step Al(CH3)2Cl* → Al(CH3)Cl* + CH3* on the (001) surface of η2-CuAl (b < c < a) with Al/Cu termination
functional: RPBE//rev-vdW-DF2
remark: this method puts whole depositions too far uphill
surface reaction energy ΔE, each adsorbate in its own cell: -0.18 eV

pristine (001) facet of C54-type TiSi2, F atom (bonded to C, and to Ti of the surface) of intact adsorbed CF3, coverage = 0.64/nm2
functional: PBEsol ΔSCF on r²SCAN+rVV10 geometries
remark: not checked against measurements; the thin slab distorts; the surface is metastable, as it has a lower form
F 1s BE shift (after adding the work function of the surface without adsorbates, reference: F attached to H in HF vapor): -3.25 eV

pristine tungsten (110) surface, one impact of a neutral 25 eV Xe atom, incident perpendicular to a 0 K slab, targeted 0.1 Å from the uppermost W atom, undeflected path passing 0.10 Å from a top W atom and 1.48 Å from one 2.1 Å below the top
functional: r²SCAN molecular dynamics
remark: one trajectory, not a mean
final KE of the retained atoms (t = 417 fs): 5.18 eV
final ΔE_pot (t = 417 fs): 10.61 eV
cumulative energy removed by heat-bath damping at the end of the run (t = 417 fs): 6.80 eV

amorphous phase of In-Ga-Zn-O with 5:1:3 cation stoichiometry, In atom (bonded to 6 O at 2.09 to 2.26 Å), pristine structure from quench run 5
functional: LAK on r²SCAN geometries
remark: such values missed their lab check, which had only other elements; a learned potential made the glass
¹¹⁵In NMR quadrupolar coupling parameter C_Q: -135 MHz

rutile SnO2, Mn dopant on a Sn site (Mn_Sn), charge 0, spin 3/2, about D2h symmetry, nucleus: Mn with 6 O at 1.94 to 1.96 Å, part of the defect and with the most spin
functional: PBEsol on HSE06 geometries
net spin within the atom's Voronoi cell: 2.771 electrons

Mg3CdTe4 in P-43m, cubic, F dopant on a Te site (F_Te), alloy with an ordered atomic arrangement
functional: DD-RSH-CAM
remark: spin-orbit coupling matters here, and is left out; this method missed its lab check
(1+/1-) thermodynamic transition level above the valence band edge: 2.27 eV
(1+/1-) thermodynamic transition level below the conduction band edge: 1.09 eV

reaction Cu(Me-amd)* → Cu* + Me-amd* on Al-terminated θ-CuAl2(001) precovered with 15.7 Al per nm², 1.46 nm² cell, Me-amd: N,N'-dimethylacetamidinate
functional: harmonic transition-state theory on optB88-vdW//rev-vdW-DF2
remark: the same calculation in rev-vdW-DF2 missed its lab check on clean surfaces' barriers; may be too fast, as any rise to the separated fragments isn't counted
log10 of the reactive sticking coefficient at 300 °C: 0.0

atomic Au on a single HfS2 sheet (1T polytype, isolated adatom)
functional: PBEsol
remark: the same calculation in r2SCAN+rVV10 missed its lab check on metal adatoms
adsorption energy relative to the free atom (negative = bound): -1.790 eV